Calculated properties

[rev-vdW-DF2] one C-for-Al substitution 2.8 Å deep in RuAl(100) with Al termination, C does not stay on-site when relaxed (remark: this method missed its lab check on pure metals): ΔEf(C_Al) vs. CH₄(g) − 2 H₂(g) and solid Al = 4.59 eV, ΔE_seg (this site minus the equivalent site at 5.8 Å depth) = -0.22 eV
[HSE06 (partly with r2SCAN force constants) + T-matrix and Boltzmann transport] monoclinic HfO₂, Hf vacancy, 1 × 10²⁰ defects per cm³ in the -4 charge state, phonon-carrier scattering not included, axes chosen so that a < b < c (remark: the same calculation in r2SCAN missed its lab check on dopants that give free carriers; the defect's scattering is probably a little low; the change in the bonds probably reaches beyond the atoms calculated; the host's anharmonic force constants fit less well than usual; a lower structure may have been missed; this charge state may not be the stable one): lattice thermal conductivity κ_lat in the [100] direction at 300 K = 8.58 W/(m·K), lattice thermal conductivity along the b axis at 300 K = 9.27 W/(m·K), lattice thermal conductivity perpendicular to the ab plane at 300 K = 7.58 W/(m·K)
[r2SCAN] RuSi (Pm3̄m, cubic), Oᵢ migration, highest saddle point along the three-dimensional migration path, O adjacent to 1 Si and 2 Ru: lower local-mode energy ħω_⊥ of oxygen transverse to the path (frozen host) = 75 meV, higher vibrational energy ħω of O perpendicular to the migration path (host atoms fixed) = 94 meV
[HSE06 (relaxed in HSE06)] interstitial hydrogen in amorphous indium gallium zinc oxide (In:Ga:Zn = 10:1:1), sample #1, 177 atoms (remark: a learned potential made the glass; the activation energy is too high, to judge by measurements): percolation threshold energy for long-range hopping above the most stable site, charge state +1 = 1.72 eV
[r2SCAN with a full core hole] am-InGaZnO₄, O atom (neighbours Ga at 1.91 Å (which has 3 O), Zn at 2.02 Å (4 O), Zn at 2.07 Å (4 O), Zn at 2.08 Å (4 O); 2.74 Å from the defect) at an O vacancy (charge 0; the missing O was bonded to 2 Ga and 1 Zn; nearest metals Ga at 1.4 Å, Ga at 1.5 Å, Zn at 2.8 Å, In at 2.9 Å and In at 3.4 Å), broadening of 1 eV, energy axis shifted so the ZnO peak matches experiment (remark: not checked against measurements; a learned potential made the glass; includes a lasting rearrangement of the glass): O K-edge absorption cross section at the 1st of 3 peaks = 1.01 Mb, σ_abs at O K-edge peak 2 of 3 = 1.15 Mb, peak absorption cross section σ_peak at the oxygen K edge (3rd peak out of 3) = 0.39 Mb
[r2SCAN] amorphous mixed oxide of indium, gallium and zinc in the atomic proportions 2:1:1, Ga atom (neighbours O at 1.81, 1.86 and 1.97 Å; H at 1.56 Å; nearest metal Zn at 2.87 Å; 1.56 Å from the defect) at an O vacancy holding two H (charge 0; as two H on metals; the missing O was bonded to 2 Ga and 1 Zn; nearest metals Ga at 1.9 Å, Zn at 1.9 Å, Ga at 2.2 Å, Ga at 2.8 Å and In at 3.6 Å) (remark: such values missed their lab check; a learned potential made the glass; includes a lasting rearrangement of the glass): ⁷¹Ga NMR quadrupolar coupling parameter C_Q = 32.1 MHz, η (EFG) = 0.72
[transition-state theory on rev-vdW-DF2//r2SCAN+rVV10] clean Ru(0001), reaction HfCp(NMe2)3 → C11H22HfN3* + H* (by C-H scission; HfCp(NMe2)3 = (cyclopentadienyl)tris(dimethylamido)hafnium) at a full inhibitor layer of N,N-dimethylaniline (bound by PhNMe2 → C8H10N* + ½ H2; 1.9 per nm²), A = 1.57 nm², P = 10 Pa (remark: not checked against measurements; a product has no bond to the surface, and might desorb; assumes that the H is carried off; with estimated vibrations): log10 of the net rate per site in s⁻¹ at 150 °C, for this reaction in the absence of competing ones = -14.3, log10 of the net rate per site in s⁻¹ at 250 °C, for this reaction in the absence of competing ones = -12.9, log10 of the net rate per site in s⁻¹ at 350 °C, for this reaction in the absence of competing ones = -11.9
[binary-encounter-Bethe (BEB) theory on Hartree-Fock orbitals with an ωB97M-V threshold] gaseous OsO3F, name: fluorotrioxoosmium (remark: not checked against measurements; its ionization threshold is unsure; Hartree-Fock's electronic state may differ from DFT's): σ_ion (total, electron impact, 100 eV) = 8.12 Å², σ_ion (total, electron impact, 200 eV) = 7.37 Å², σ_ion (total, electron impact, 500 eV) = 4.81 Å², σ_ion (total, electron impact, 1000 eV) = 3.05 Å²
[PBE0-D3(BJ)//ωB97X-D3(BJ)] gas-phase ion-pair formation e⁻ + ZrCl3(OEt) → ZrCl2(OEt)⁺ + Cl⁻ + e⁻ (remark: not checked against measurements): Eth (thermochemical, 0 K) = 8.47 eV
[r2SCAN+rVV10] clean (101̄0) surface of AlN following HF adsorption to a coverage of 6.5 molecules/nm², surface area of 0.93 nm² per cell: pre-modification mean Bader charge of surface N that becomes bonded to 1 added H = -2.42 e, post-modification mean Bader charge of surface N bound to 1 added H = -2.09 e, dbb(N–Al), mean over intact back bonds, before modification, surface N bonded to 1 added H = 1.804 Å, ⟨d(N–Al)⟩ of the intact back bonds after modification for surface N bonded to 1 of the added H atoms = 1.886 Å
[r2SCAN+rVV10] coherently strained Mo film on bare cubic TaN(100), 3 monolayers (remark: includes a change of the substrate itself; a soft, vacancy-free slab, unlike the real crystal; the slab's layers can slide, which moves energies by 0.2 eV): WF = 3.95 eV, shortest adlayer–N(substrate) interatomic distance, first adlayer = 2.16 Å, net atomic charge from Bader analysis, per first-layer atom = 0.08 e, absolute Hirshfeld spin moment per atom of the top layer = 0.75 μ_B, d-band center (εd) of the topmost layer relative to EF = -0.06 eV
[RPBE] epitaxial Cu strained to the in-plane lattice of Pt(110) (remark: the same calculation in r2SCAN+rVV10 missed its lab check on wetting): film growth energy per atom for ML 1 with unstrained bulk metal as the reference (negative sign = wetting) = -0.48 eV, incremental formation energy per atom of layer 2 vs. unstrained bulk metal = 0.18 eV, difference in surface energy between the 1 ML-covered and clean substrate, film atoms referenced to the bulk metal = -0.68 J/m², binding energy per atom of the first monolayer relative to free atoms (positive = bound) = 3.51 eV, overlayer-to-subsurface energy difference per atom, E_sub − E_surf, for the first ML capped by one substrate layer = 0.24 eV
[CCSD(T)//ωB97X-D3(BJ)] dissociative electron attachment to gas-phase Si(SiH₃)F yielding Si(SiH₃)⁻ + F (remark: not checked against measurements): Eth (thermochemical, 0 K) = 4.21 eV
[r2SCAN+rVV10//rev-vdW-DF2] reaction MoH2Cp2* → MoH2(cyclo[CCHCHCHCH])(Cp)* + H* on Mo(110) precovered with 11.4 NH per nm², in-plane cell area 1.75 nm² (remark: the same calculation in rev-vdW-DF2 missed its lab check on clean surfaces' barriers; the layer rearranges into a higher form than its reference, and a lower one may exist; the barrier may be too low, as DFT didn't follow the whole path; it binds differently on the clean surface): coverage-induced shift of the transition-state energy from its clean-surface value, both relative to the gas phase = 4.62 eV
[r2SCAN+rVV10] Ge(111), with one Cl on each top Ge atom, etch step (*Ge)GeCl3 → *GeCl + GeCl2(g) (GeCl2 leaving; once the site has reacted with 2 HCl), 1.25 nm² cell (remark: this method missed its lab check on desorption; includes the strain of a crowded layer): ΔE_rxn (to separated products) = 0.03 eV, desorption energy (E_des) of the gas-phase product = 0.35 eV
[r2SCAN on r2SCAN+rVV10 geometries] Si₃N₄ in non-crystalline form, reaction Si-N + HF → Si-F + H-N of one molecule with one Si-N bond, lowest obtained in a survey of bonds of the same type (remark: barely checked against measurements; a learned potential made the glass; probably about 0.2 eV too low, to judge by coupled cluster on molecules; the molecule may have easier ways to react; the attacked bond doesn't fully break): TS energy (relative to the isolated molecule and bare glass) = -0.13 eV
[ωB97M-V//r2SCAN+rVV10] amorphous MoO3 with 4.1 OH per nm² (a model of molybdenum's native oxide), MoO2Cl2 adsorbed on a full inhibitor layer of (dimethylamino)trimethylsilane (bound by SiMe3(NMe2) + H* → SiC3H9* + C2H7N; 2.7 per nm²), 1.46 nm² cell (remark: not checked against measurements; a surface atom is drawn up, over an unknown barrier; one patch of a glass that a learned potential made): molecular adsorption energy, E(surface + molecule) − E(surface) − E(molecule) = -0.46 eV
[r2SCAN+rVV10] organosilicate glass (SiCOH) with CH2 as a quarter of its bridges (modelled as Si32C16O48H32), reaction Si-O + H2 → Si-H + H-O of one molecule with one Si-O bond, at one 1.63 Å bond picked for a low transition state, with the attacked Si bonded to 3 O and 1 C, and the leaving O to 2 Si at an angle of 127° to the bond (remark: not checked against measurements; the glass is a bond-switching model): initial-state energy (molecule next to the bond) referenced to the free gas and the bare glass = -0.07 eV
[ωB97X-D3(BJ)] gaseous SnH3Et⁻, doublet, anion of: ethyltrihydridotin (remark: the ion is at best metastable): zero-point energy correction = 2.166 eV
[scalar-relativistic MP2] isolated system of one neutral argon atom and one neutral manganese atom, lowest electronic state found, head-on collision, vs. center-of-mass energy (remark: not checked against measurements): minimum interatomic separation R_min in a collision at 1 eV = 2.343 Å, minimum interatomic separation R_min in a collision at 3 eV = 1.927 Å, minimum interatomic separation R_min in a collision at 10 eV = 1.544 Å, minimum interatomic separation R_min in a collision at 30 eV = 1.225 Å, minimum interatomic separation R_min in a collision at 100 eV = 0.916 Å, minimum interatomic separation R_min in a collision at 300 eV = 0.699 Å
[r2SCAN+rVV10] atomic bromine (one atom) on a freestanding monolayer h-BN nanosheet with a single N-site vacancy, penetration transition state, optimized defect has two distinct faces, one denoted upper: height above the sheet's mid-plane = -0.19 Å, Bader charge q on the Br atom = -0.70 e, magnetic moment in the PAW sphere of Br = 0.05 μB, minimum Br(guest)–B(sheet) distance = 1.86 Å, largest shift in position of a sheet atom = 1.54 Å, distortion energy of the sheet = 4.57 eV
[ωB97M-V//ωB97X-D3(BJ)] gas-phase ionizing electron–CF₃SH collision yielding H + CF₃S⁺ + 2e with the ion in a rearranged structure, parent molecule: trifluoromethanethiol (remark: not checked against measurements): Eth (thermochemical, 0 K) = 13.15 eV
[r2SCAN+rVV10] hydroxylated (101) surface of α-cristobalite SiO₂, 4.9 OH nm⁻², all single silanols, reaction O-H* + SiH3(NiPr2) → O-SiH3* + HNiPr2 (first ligand exchange), A = 1.63 nm² per surface cell (remark: this method missed its lab check on barriers): activation barrier from the adsorbed state = 0.35 eV, relative energy of the transition state (zero = separated reactants) = -0.47 eV, Eb,rev referenced to the adsorbed products = 0.73 eV, overall energy barrier including desorption (largest rise from any state to a later one) = 0.45 eV
[transition-state theory on r2SCAN+rVV10 (no better than guessing on published processes)] pristine TiN(100) against an amorphous SiO₂ surface carrying 4.1 OH groups per nm², initial uptake of tricarbonyl(trimethylenemethane)ruthenium after the inhibitor acetic acid (100 Pa; a layer with a one-molecule gap in each cell wherever it stays), partial pressure of the precursor: 10 Pa (remark: this method missed its lab check on sticking probabilities; first steps on ideal surfaces, not a film's selectivity; one patch of a glass that a learned potential made; the limits are for a further step that takes 1 s or no time; the reference surface relaxed to a lower form; the slab has a lower form; this approach missed its lab check on selectivity; uptake on TiN(100) is rough): lower limit of log10(uptake rate on TiN(100) / uptake rate on SiO₂) at 150 °C = -0.1, lower limit of log10(uptake rate on TiN(100) / uptake rate on SiO₂) at 250 °C = -0.1, upper estimate of the log10 relative uptake rate, TiN (100) versus SiO₂, at 150 °C = 11.4, upper estimate of the log10 relative uptake rate, TiN (100) versus SiO₂, at 250 °C = 11.5
[a collision-limit estimate on ωB97M(2)//PBE0-D3(BJ) with Lindemann falloff] gas-phase reaction NCCHO → HCO + CN (remark: not checked against measurements): log10(k_max / s⁻¹) at 300 °C in 100 Pa N₂, with k_max an upper bound on the rate constant = -25.6
[LAK on r2SCAN geometries] amorphous ternary oxide containing indium and zinc in a mole ratio of 5 to 1, In atom (bonded to 5 O; 3.25 Å from the defect) at interstitial H (charge +1; as a hydroxyl; nearest metals In at 2.5 Å, In at 2.7 Å, In at 2.8 Å, In at 2.8 Å and In at 2.9 Å) (remark: such values missed their lab check, which had only other elements; a learned potential made the glass): quadrupole coupling constant C_Q of ¹¹⁵In = -182 MHz
[transition-state theory on RPBE//r2SCAN+rVV10] hydrogen-passivated Si(100)-2×1 surface with one hydrogen atom on each dimer atom, etch step (*O)(*Si)(*SiH)SiF + HF(g) + H2O(g) → (*Si)(*SiH)SiF2···*OH + H2O(g) (HF adding across the Si-O back bond, with H2O as the proton's relay; O inserted in one of its back bonds), simulation cell of 1.18 nm² (remark: r2SCAN+rVV10 missed its lab check on barriers; the products lie above the transition state): log10 of the rate constant in s⁻¹ for passage from the adsorbed state through the TS at 25 °C = -2.8
[PBE0-D3(BJ)] gas-phase reaction Bi(NEt2)3 + H2O → Bi(NEt2)2(OH) + HNEt2 (remark: not checked against measurements; the reactants first form a complex; the barrier from the reactants' complex may be much higher): single-step enthalpy barrier at 298 K from separated reactants = -9.1 kJ/mol, entropy change from separated reactants to the transition state of one step (298 K, 1 bar) = -157 J/(mol K)
[r2SCAN] HfZrO4 (Pc), Ga on Hf's site next to a vacancy of O, polar orthorhombic phase, Hf and Zr in alternate (001) planes, charge +1, on the O site with 2 Hf at 2.04 to 2.14 Å and 1 Zr at 2.17 Å (remark: such values missed their lab check): O 1s XPS binding energy shift from the pristine host (initial-state approximation, one atom 3.1 Å away from the defect center) = -0.18 eV, O 1s XPS binding energy shift from the pristine host (initial-state approximation, one atom 3.2 Å away from the defect center) = 0.31 eV, initial-state O 1s BE shift vs. pristine bulk (one atom at 3.4 Å from the defect center, lower-valued of 2 distinct environments there) = 0.13 eV, initial-state ΔEB(O 1s) w.r.t. perfect crystal (one atom at r = 3.4 Å from defect center, higher-valued of 2 site types at this r) = 0.21 eV, O 1s XPS binding energy shift from the pristine host (initial-state approximation, one atom 3.5 Å away from the defect center) = 0.57 eV, O 1s XPS binding energy shift from the pristine host (initial-state approximation, one atom 3.7 Å away from the defect center) = 0.15 eV
[r2SCAN+rVV10] clean W(110), bis(ethylcyclopentadienyl)ruthenium adsorbed on a full inhibitor layer of bis(dimethylamino)dimethylsilane (bound by SiMe2(NMe2)2 → SiC4H12N* + C2H6N*; 1.3 per nm²), A = 1.48 nm² per cell: nearest molecule-to-inhibitor H-H distance = 2.09 Å, vertical position of the precursor's Ru atom relative to the topmost non-hydrogen atom of the unperturbed layer, positive above = 2.7 Å, Bader charge of the adsorbate = -0.01 e
[transition-state theory with Eckart tunneling on r2SCAN-D4//ωB97X-D3(BJ)] gas-phase formation of Ta(SiH₃)(CH₃)₂Cl₂ and CH₄ from Ta(CH₃)₃Cl₂ and SiH₄ by silylation (remark: not checked against measurements): log10(k∞/cm³ molecule⁻¹ s⁻¹) at 100 °C = -30.0, log10(k∞/cm³ molecule⁻¹ s⁻¹) at 200 °C = -26.5, log10(k∞/cm³ molecule⁻¹ s⁻¹) at 300 °C = -24.2, log10(k∞/cm³ molecule⁻¹ s⁻¹) at 400 °C = -22.5
[transition-state theory on rev-vdW-DF2//r2SCAN+rVV10] clean Si₀.₅Ge₀.₅(100)-p(2×2) with buckled dimers, SiHCl3 adsorbed, A = 1.22 nm² per cell (remark: not checked against measurements; one random arrangement of the alloy): base-10 logarithm of the rate constant for desorption of the intact molecule in s⁻¹ at 150 °C = 12.5